{"formula": "SnS-type monolayer of PbSnS2 (Sn and S above, Pb and S below)", "case": "optimized from a polar starting geometry", "xc": "r2SCAN+rVV10", "remark": "not checked against measurements", "Z_eff per metal atom over its polar displacement [e]": 4.4}